First-principles data

diffusion Monte Carlo on cohesion (with LDA's fixed nodes) predicts that BaP<sub>3</sub> (P2<sub>1</sub>/c) has a cohesive energy by diffusion Monte Carlo of 3.76 eV per atom. r2SCAN+rVV10 predicts that a (120) slab of wurtz-stannite AgCd<sub>2</sub>GaS<sub>4</sub> has a surface energy of 0.5 J/m². r²SCAN gives Ti<sub>6</sub>Al<sub>2</sub>N (I4/mmm) a formation energy of -0.7 eV per atom. r²SCAN gives a (40-1) slab of Nd<sub>3</sub>Pt<sub>8</sub>Ga<sub>3</sub> (C2/m) a surface energy of 1.3 J/m². HSE gives Bi<sub>3</sub>SbS<sub>6</sub> (P2<sub>1</sub>/m) a formation energy of -0.3 eV per atom. HSE gives InPS<sub>4</sub> (I-4) a formation energy of -0.5 eV per atom. HSE predicts that B1 sodium chloride has a calculated band gap of 6.7 eV. Experiment gives it a band gap of 8.5 eV (NaCl structure, approximate value). r2SCAN+rVV10 predicts that CdGaSbS (Pmn2<sub>1</sub>) has a shear modulus of 25 GPa and a Young's modulus of 65 GPa.